DFT results

When an O atom (bonded to 2 In and 2 Ga; 3.01 Å from the defect) at interstitial H (charge -1; as H on metal; nearest metals In at 1.7 Å, Ga at 2.4 Å, In at 2.6 Å, In at 3.1 Å and In at 3.2 Å) in InGaZnO4 in the amorphous state is calculated with r2SCAN (remark: not checked against measurements; a learned potential made the glass; usually not the lowest form at this charge; without the cell's charged background, about 0.2 eV higher per unit of positive charge; with the core hole its sign may differ), the initial-state O 1s core-level binding energy shift relative to the O average in the defect-free film is -0.17 eV and the O 1s BE shift (initial state only, same atom, defective minus pristine) is -0.33 eV.